When a surface Ti atom (bonded to 5 N, and to C of the adsorbate; 0.2 Å above the adsorbate-free surface's top heavy atom) beside the adsorbed product of the step AlMe2Cl → AlMeCl* + Me* on bare TiN(100) (coverage 0.86 per nm²) is calculated with r2SCAN on r2SCAN+rVV10 geometries (remark: the program warned about the relaxation's electronic state; the product may have lower forms), the Bader charge of Ti (ground state) is 1.94 e and the Bader charge of Ti (with the core hole, counting its charge) is 1.55 e.